{"formula": "H interstitial in an amorphous In-Ga mixed oxide (In:Ga = 3:1 by moles of metal)", "case": "number of atoms: 180, sample index: 5, Fermi level: CBM, reference: ½H2", "xc": "r2SCAN", "remark": "a learned potential made the glass; not checked against measurements", "formation energy at the most stable site (charge +1) [eV]": -1.64, "formation energy at the most stable site (charge -1, counting only the hydride at -1) [eV]": 1.18}
{"formula": "oxygen vacancy in amorphous In–Zn–O (In:Zn = 1:1)", "case": "number of atoms: 162, sample index: 1, Fermi level: CBM, reference: ½O2", "xc": "HISS", "remark": "a learned potential made the glass; not checked against measurements", "formation energy at the most stable site (charge 0) [eV]": 2.72}
{"formula": "oxygen vacancy (V_O) in low-density amorphous InGaZnO4 (ρ = 5.53 g/cm³)", "case": "number of atoms: 168, sample index: 2, Fermi level: CBM, reference: ½O2", "xc": "HISS", "remark": "a learned potential made the glass; not checked against measurements", "formation energy at the most stable site (charge +2) [eV]": 4.08, "formation energy at the most stable site (charge 0) [eV]": 3.46}
{"formula": "oxygen vacancy in amorphous In–Ga–O (In:Ga = 1:5)", "case": "number of atoms: 180, sample index: 5, Fermi level: CBM, reference: ½O2", "xc": "HISS", "remark": "a learned potential made the glass; not checked against measurements; corrected for the glass's own relaxation", "formation energy at the most stable site (charge +2) [eV]": 3.92, "formation energy at the most stable site (charge 0) [eV]": 2.82}
{"formula": "interstitial H in amorphous Ga-Zn oxide (Ga:Zn = 1:1)", "case": "162-atom sample no. 4, Fermi level at the conduction band minimum, against ½H2", "xc": "HISS", "remark": "a learned potential made the glass; not checked against measurements; includes a lasting rearrangement of the glass", "formation energy at the most stable site (charge -1, as a hydroxyl beside two trapped electrons) [eV]": -0.13}
{"formula": "interstitial H in amorphous In-Ga-Zn-O with an In:Ga:Zn atomic ratio of 2:2:1", "case": "number of atoms: 168, sample index: 3, Fermi level: CBM, reference: ½H2", "xc": "HSE06", "remark": "a learned potential made the glass; not checked against measurements; includes a lasting rearrangement of the glass", "formation energy at the most stable site (charge -1, as a hydroxyl beside two trapped electrons) [eV]": -0.16}
{"formula": "an O vacancy in amorphous Ga-Zn oxide (Ga:Zn = 1:2)", "case": "156-atom sample no. 6, Fermi level at the conduction band minimum, against ½O2", "xc": "DD-PBE0", "remark": "a learned potential made the glass; not checked against measurements; corrected for the glass's own relaxation", "formation energy at the most stable site (charge 0) [eV]": 2.86}
{"formula": "oxygen vacancy in amorphous In–Zn–O (In:Zn = 5:1)", "case": "number of atoms: 174, sample index: 5, Fermi level: CBM, reference: ½O2", "xc": "HISS", "remark": "a learned potential made the glass; not checked against measurements; corrected for the glass's own relaxation", "formation energy at the most stable site (charge +2) [eV]": 2.27}
{"formula": "interstitial H in amorphous Ga-Zn oxide (Ga:Zn = 2:1)", "case": "168-atom sample no. 5, Fermi level at the conduction band minimum, against ½H2", "xc": "r2SCAN", "remark": "a learned potential made the glass; not checked against measurements", "formation energy at the most stable site (charge +1) [eV]": -0.37, "formation energy at the most stable site (charge -1, counting only the hydride at -1) [eV]": -0.44}
{"formula": "an O vacancy in amorphous In-Zn oxide (In:Zn = 1:2)", "case": "mean over samples, Fermi level at the conduction band minimum, against ½O2", "xc": "HSE06 (relaxed in HSE06)", "remark": "a learned potential made the glass; not checked against measurements", "formation energy at the most stable site (charge +2) [eV]": 1.66, "formation energy at the most stable site (charge 0) [eV]": 2.41}
{"formula": "an O vacancy in amorphous Ga-Zn oxide (Ga:Zn = 5:1)", "case": "174-atom sample no. 3, Fermi level at the conduction band minimum, against ½O2", "xc": "HSE06 (relaxed in HSE06)", "remark": "a learned potential made the glass; not checked against measurements", "formation energy at the most stable site (charge 0) [eV]": 2.58}
{"formula": "interstitial H in amorphous In-Ga-Zn-O with an In:Ga:Zn atomic ratio of 2:1:1", "case": "number of atoms: 171, sample index: 1, Fermi level: CBM, reference: ½H2", "xc": "HSE06", "remark": "a learned potential made the glass; not checked against measurements", "formation energy at the most stable site (charge +1) [eV]": -1.10, "formation energy at the most stable site (charge -1, counting only the hydride at -1) [eV]": 0.75}
{"formula": "H interstitial in an amorphous In-Ga mixed oxide (In:Ga = 1:1 by moles of metal)", "case": "number of atoms: 180, sample index: 5, Fermi level: CBM, reference: ½H2", "xc": "DD-PBE0", "remark": "a learned potential made the glass; not checked against measurements", "formation energy at the most stable site (charge +1) [eV]": -0.74, "formation energy at the most stable site (charge -1, counting only the hydride at -1) [eV]": 0.43}
{"formula": "an O vacancy in amorphous In-Ga-Zn oxide (In:Ga:Zn = 4:1:1)", "case": "174-atom sample no. 7, Fermi level at the conduction band minimum, against ½O2", "xc": "HISS", "remark": "a learned potential made the glass; not checked against measurements; corrected for the glass's own relaxation", "formation energy at the most stable site (charge 0) [eV]": 2.76}
{"formula": "interstitial H in amorphous In-Ga-Zn-O with an In:Ga:Zn atomic ratio of 1:1:2", "case": "number of atoms: 162, sample index: 3, Fermi level: CBM, reference: ½H2", "xc": "HSE06 (relaxed in HSE06)", "remark": "a learned potential made the glass; not checked against measurements; includes a lasting rearrangement of the glass", "formation energy at the most stable site (charge -1, as a hydroxyl beside two trapped electrons) [eV]": 0.54}
{"formula": "interstitial H in amorphous In-Ga-Zn-O with an In:Ga:Zn atomic ratio of 3:2:1", "case": "number of atoms: 174, sample index: 3, Fermi level: CBM, reference: ½H2", "xc": "HISS", "remark": "a learned potential made the glass; not checked against measurements", "formation energy at the most stable site (charge +1) [eV]": -0.93, "formation energy at the most stable site (charge -1, counting only the hydride at -1) [eV]": 0.52}
{"formula": "V_O in a-In-Ga-Zn-O (In:Ga:Zn = 1:2:1)", "case": "number of atoms: 171, sample index: 5, Fermi level: CBM, reference: ½O2", "xc": "HSE06 (relaxed in HSE06)", "remark": "a learned potential made the glass; not checked against measurements; corrected for the glass's own relaxation", "formation energy at the most stable site (charge +2) [eV]": 2.95, "formation energy at the most stable site (charge 0) [eV]": 2.30}
{"formula": "oxygen vacancy in amorphous In–Ga–O (In:Ga = 1:2)", "case": "averaged across samples, EF at the CBM, relative to half the O2 energy", "xc": "HSE06", "remark": "a learned potential made the glass; not checked against measurements", "formation energy at the most stable site (charge +2) [eV]": 2.32, "formation energy at the most stable site (charge 0) [eV]": 2.58}
{"formula": "H interstitial in an amorphous Ga-Zn mixed oxide (Ga:Zn = 1:5 by moles of metal)", "case": "number of atoms: 150, sample index: 1, Fermi level: CBM, reference: ½H2", "xc": "HSE06 (relaxed in HSE06)", "remark": "a learned potential made the glass; not checked against measurements; includes a lasting rearrangement of the glass", "formation energy at the most stable site (charge -1, as a hydroxyl beside two trapped electrons) [eV]": -0.16}
{"formula": "interstitial H in amorphous In-Ga-Zn-O with an In:Ga:Zn atomic ratio of 2:1:3", "case": "averaged across samples, EF at the CBM, relative to half the H2 energy", "xc": "HISS", "remark": "a learned potential made the glass; not checked against measurements", "formation energy at the most stable site (charge +1) [eV]": -1.00, "formation energy at the most stable site (charge -1, counting only the hydride at -1) [eV]": 0.36}
{"formula": "interstitial H in amorphous In-Ga-Zn oxide (In:Ga:Zn = 3:1:1)", "case": "168-atom sample no. 3, Fermi level at the conduction band minimum, against ½H2", "xc": "HSE06", "remark": "a learned potential made the glass; not checked against measurements", "formation energy at the most stable site (charge +1) [eV]": -1.35, "formation energy at the most stable site (charge -1, counting only the hydride at -1) [eV]": 1.20}
{"formula": "an O vacancy in amorphous In-Ga-Zn oxide (In:Ga:Zn = 4:2:3)", "case": "168-atom sample no. 1, Fermi level at the conduction band minimum, against ½O2", "xc": "DD-PBE0", "remark": "a learned potential made the glass; not checked against measurements; corrected for the glass's own relaxation", "formation energy at the most stable site (charge +2) [eV]": 2.64}
{"formula": "vacant O site in amorphous Ga2O3", "case": "number of atoms: 180, sample index: 6, Fermi level: CBM, reference: ½O2", "xc": "DD-PBE0", "remark": "a learned potential made the glass; not checked against measurements; corrected for the glass's own relaxation", "formation energy at the most stable site (charge +2) [eV]": 4.65}
{"formula": "interstitial H in amorphous In-Ga-Zn-O with an In:Ga:Zn atomic ratio of 1:3:6", "case": "number of atoms: 154, sample index: 4, Fermi level: CBM, reference: ½H2", "xc": "HSE06 (relaxed in HSE06)", "remark": "a learned potential made the glass; not checked against measurements", "formation energy at the most stable site (charge +1) [eV]": -0.68, "formation energy at the most stable site (charge -1, counting only the hydride at -1) [eV]": -0.38}